DFT results

- Ag2BiO3 (Pnn2): LDA (remark: doubtful: it includes the strain energy of another functional's geometry) formation energy -0.72 eV atom⁻¹
- IrBiSb (P-1, No. 2), neutral Sb_Bi, calculated in a cell of 36 atoms: HSE06 average outward relaxation of the first-neighbor shell around the defect -0.052 Å, displacement d_max of the most displaced host atom 0.063 Å
- Sr2MgRh4Ge3 (C222, No. 21), Ga_Ge (4-fold site), 1 of 9 replaced: r2SCAN substitution energy E_sub 0.03 eV
- (110)-oriented Cs3CoH6 surface (Fm-3m, No. 225), 12.4-Å-thick slab: PBEsol γ_surf 0.30 J/m²
- MoRh6Sn (P4/mmm, No. 123), Bi_Sn, 1 of 4 replaced: r2SCAN lattice constant a 3.877 Å, length of lattice vector c 7.808 Å, mean dopant-site bond length (CN = 12) 2.827 Å, change in average atomic volume 0.800 %
- HfTiCu2Ge4 (P4mm, No. 99), neutral Cu_Ti, calculated in a cell of 32 atoms: PBEsol N(E) within ~0.4 eV of EF 0.382 states/eV per atom
- stannite Cu2ZnSiTe4 (I-42m, No. 121), Zr_Zn, 1 of 5 replaced: PBEsol substitution energy E_sub 0.58 eV
- (101)-oriented Hf4ZrCu surface (P4/mmm, No. 123), 12.1-Å-thick slab: PBEsol workfunction 3.56 eV